Computed values

## Rh5CuZn6 (Immm)
r2SCAN results
ρλ along the worst axis: 13.5 ×10⁻¹⁶ Ω m²

## La11Cu4Si6 (C2/m)
r2SCAN results
ρλ along the worst axis: 134 ×10⁻¹⁶ Ω m²
transport spin polarization Pt: 28 %

## Zr5BiAs2 (I4/mcm)
r2SCAN results
ρλ along the worst axis: 36.9 ×10⁻¹⁶ Ω m²

## Y2GaSi2 (Immm)
r2SCAN results
ρλ along the worst axis: 26.7 ×10⁻¹⁶ Ω m²

## Cu8Au2Si (C2/m)
r2SCAN results
ρλ along the worst axis: 10.3 ×10⁻¹⁶ Ω m²

## Ni2Rh4GaAl (P4/mmm)
r2SCAN results
ρλ along the worst axis: 12.6 ×10⁻¹⁶ Ω m²
transport spin polarization Pt: 59 %

## SrRhIrGe2 (P4/nmm)
r2SCAN results
ρλ along the worst axis: 63.7 ×10⁻¹⁶ Ω m²

## HfNbAl2 (P4/mmm)
r2SCAN results
ρλ along the worst axis: 11.3 ×10⁻¹⁶ Ω m²

## Sr3AgGa2 (Cmmm)
r2SCAN results
ρλ along the worst axis: 18.4 ×10⁻¹⁶ Ω m²

## CaFe6Ga6 (Immm)
r2SCAN results
ρλ along the worst axis: 20.6 ×10⁻¹⁶ Ω m²

## Nb6Ru5Cu (Immm)
r2SCAN results
ρλ along the worst axis: 12.8 ×10⁻¹⁶ Ω m²

## ordered Ta0.5Nb0.5Pt7 (P4/mmm)
r2SCAN results
ρλ along the worst axis: 15.1 ×10⁻¹⁶ Ω m²

## Ag4SnF10 (I4/m)
r2SCAN results
ρλ along the worst axis: 512 ×10⁻¹⁶ Ω m²
transport spin polarization Pt: -100 %

## Sr2Ca3Pd2 (C2/m)
r2SCAN results
ρλ along the worst axis: 43.1 ×10⁻¹⁶ Ω m²

## Ca3Pd2Sb4 (C2/m)
r2SCAN+rVV10 results
ρλ along the worst axis: 54.8 ×10⁻¹⁶ Ω m²

## Ta2MoAu (P4/mmm)
r2SCAN results
ρλ along the worst axis: 10.6 ×10⁻¹⁶ Ω m²

## FeTaSe3 (P2_1/m)
r2SCAN+rVV10 results
ρλ along the worst axis: 992 ×10⁻¹⁶ Ω m²

## Sc2AuZn (Pmmn)
r2SCAN results
ρλ along the worst axis: 73.5 ×10⁻¹⁶ Ω m²

## Ca6MgZn5 (Cmmm)
r2SCAN results
ρλ along the worst axis: 14.5 ×10⁻¹⁶ Ω m²

## La3CuGe3 (Imm2)
r2SCAN results
ρλ along the worst axis: 320 ×10⁻¹⁶ Ω m²

## Sr2IrAuN (P4/mmm)
r2SCAN results
ρλ along the worst axis: 27.3 ×10⁻¹⁶ Ω m²

## Y3Mg3RhIr2 (P-62m)
r2SCAN results
ρλ along the worst axis: 21.4 ×10⁻¹⁶ Ω m²

## Sc2Co4Ga3 (C2/m)
r2SCAN results
ρλ along the worst axis: 58.0 ×10⁻¹⁶ Ω m²

## CoNi2Ir8 (C2/m)
r2SCAN results
ρλ along the worst axis: 17.3 ×10⁻¹⁶ Ω m²